Compound, Symmetry, Theory, Direct absorption onset at α = 1 μm⁻¹ [eV], Theoretical onset energy in excess of the band gap Eg [eV], Direct absorption onset at α = 10 μm⁻¹ [eV], Direct-transition absorption coefficient α(589 nm) [per μm], Maximum theoretical PV efficiency for a 0.5-micrometer-thick absorber (direct absorption only) [%]
monoclinic KSrFeBr5, "C2/c, monoclinic", r²SCAN+U+rVV10 shifted to the HSE06 gap, 3.92, 0.29, 5.97, 0.00, 0.1
K3TaO4, Fmm2, r²SCAN shifted to the HSE06 gap, 6.49, 0.90, 7.03, 0.00, 0.0
C18H48Ge4Si, R3, r²SCAN+rVV10 shifted to the HSE06 gap, 5.77, 0.10, 6.09, 0.00, 0.0
monoclinic C14H8O2, "P2_1/c, monoclinic", r²SCAN+rVV10 shifted to the HSE06 gap, 2.94, 0.24, 2.99, 0.00, 4.7
trigonal Cs3TlMo2O8, "P-3m1, trigonal", r²SCAN shifted to the HSE06 gap, 5.14, 0.06, 5.14, 0.00, 0.0
triclinic C12H10N2O5, "P-1, triclinic", r²SCAN+rVV10 shifted to the HSE06 gap, 3.30, 0.01, 3.30, 0.00, 2.3
Ba3PbZr2O9, P-3m1, r²SCAN shifted to the HSE06 gap, 4.88, 0.48, 5.03, 0.00, 0.0
Cs2PbCl2F2, I4/mmm, r²SCAN shifted to the HSE06 gap with spin–orbit coupling, 3.52, 0.00, 4.80, 0.00, 1.2